Calculated properties

A Pd atom occupying a Cu lattice site (next to 4 Cu and 8 Ni) in Cu3MnNi4 in I4/mmm (8.33% Pd) was studied in DFT (PBEsol), where its net spin magnetisation per cell equals 19.91 μ_B and its largest single-site spin moment (m_max) equals 3.319 μ_B.

The (010) surface of TaTiSi2 in Cmmm (11.1 Å film) was studied in r2SCAN+SOC, where its electron work function equals 3.88 eV.

A (10-10)-oriented surface of MoN2Ti in P-3m1 (4.9 Å film) was studied in DFT (LDA), where its computed band gap equals 0.00 eV.

A (110)-oriented surface of O4SiSn in I4_1/amd (7.0 Å film) was studied in revPBE+D3(BJ), where its ionisation energy equals 7.88 eV.